First-principles data

According to r²SCAN+D3(BJ), fluorine incorporated on the sulfur sublattice (site 2 of 3) in Hf₃Ta₂S₃Se₇ [P3m1, trigonal] (1 in 9) has a density of states within about 0.4 eV of the Fermi energy of 0.356 states/eV per atom. At the DFT-r2SCAN level, RuPd₃Ni₂ [P2/m, monoclinic] shows a density of states within about 0.4 eV of the Fermi energy of 1.656 states/eV per atom, a G_Hill of 83.25 GPa, a VRH-averaged elastic modulus E of 221.1 GPa, an isotropic Poisson ratio (VRH) of 0.328, a speed of sound (longitudinal, polycrystalline) of 5.389 km s⁻¹ and a transverse sound velocity vt of the polycrystalline aggregate of 2.725 km s⁻¹.